First-principles data

Calculations on ordered GaSe0.5S0.5 (P-3m1) with PET-OMAD-S+D3(BJ) (machine-learned potential) yield a V/N of 21.5 A^3/atom.